Calculated properties

| crystal | case | functional | remark | result |
|---|---|---|---|---|
| amorphous Si40O40N18C10H14 cell representing SiOCN with 11 at.% H | reaction Si-C + HBr → Si-Br + H-C of one molecule with one Si-C bond, at one 1.98 Å bond picked for a low transition state and for a low product, with the attacked Si bonded to 2 O, 1 N and 1 C, and the leaving C to 2 H and 2 Si at angles of 97°, 109° and 140° to the bond | r2SCAN on r2SCAN+rVV10 geometries | barely checked against measurements; the glass is a bond-switching model; probably about 0.2 eV too low, to judge by coupled cluster on molecules | relative TS energy ΔETS (w.r.t. the gas-phase reactant and guest-free glass) 0.81 eV; transition-state energy above the molecule's lowest state beside the bond 1.09 eV |
| amorphous phase of InGaZnO4 | reaction In-O + NH3 → In-NH2 + H-O of one molecule with one In-O bond, at one 2.19 Å bond picked as typical, with the attacked In bonded to 6 O, and the leaving O to 4 In at angles of 108°, 112° and 139° to the bond | r2SCAN on r2SCAN+rVV10 geometries | barely checked against measurements; a learned potential made the glass; probably about 0.2 eV too low, to judge by coupled cluster on molecules; the search is unsure in glasses with a metal; the attacked bond doesn't fully break | relative TS energy ΔETS (w.r.t. the gas-phase reactant and guest-free glass) 2.55 eV; transition-state energy above the molecule's lowest state beside the bond 1.11 eV |
| amorphous Si40C44H60 (SiC:H, [H] = 42 at.%) | reaction Si-H + CH3OH → Si-OCH3 + H2 of one molecule with one Si-H bond, at one 1.49 Å bond picked for a low transition state, with the attacked Si bonded to 1 H and 3 C, and the leaving H to 1 Si | rev-vdW-DF2 on r2SCAN+rVV10 geometries | barely checked against measurements; the glass is a bond-switching model; probably about 0.2 eV too low, to judge by coupled cluster on molecules | relative TS energy ΔETS (w.r.t. the gas-phase reactant and guest-free glass) 1.11 eV; transition-state energy above the molecule's lowest state beside the bond 1.47 eV |
| a-Si:H with C_H = 10 at.% (simulation cell: H12Si108) | reaction Si-H + H2S → Si-SH + H2 of one molecule with one Si-H bond, at one 1.5 Å bond picked for a low product, with the attacked Si bonded to 1 H and 3 Si, and the leaving H to 1 Si | rev-vdW-DF2 on r2SCAN+rVV10 geometries | barely checked against measurements; a learned potential made the glass; some cells of the glass have a lower form; probably about 0.2 eV too low, to judge by coupled cluster on molecules | relative TS energy ΔETS (w.r.t. the gas-phase reactant and guest-free glass) 1.31 eV |